1. adsorbate-free Mo(110) against non-crystalline Si3N4 with 4.3 NH2 and 4.3 NH per square nanometre, initial uptake of tetrakis(dimethylamido)molybdenum after the inhibitor acetic acid (100 Pa; a layer with a one-molecule gap in each cell wherever it stays), precursor gas at 10 Pa: transition-state theory on rev-vdW-DF2//r2SCAN+rVV10 (no better than guessing on published processes) (remark: this method missed its lab check on sticking probabilities; first steps on ideal surfaces, not a film's selectivity; one patch of a glass that a learned potential made; the limits are for a further step that takes 1 s or no time; the reference surface relaxed to a lower form; the slab has a lower form; this approach missed its lab check on selectivity; uptake on Si3N4 may be too low) lower limit of log_10[R_uptake(Mo(110))/R_uptake(Si3N4)] at 150 °C 20.6, log10(uptake rate on Mo(110) / uptake rate on Si3N4) at 150 °C, upper limit 22.4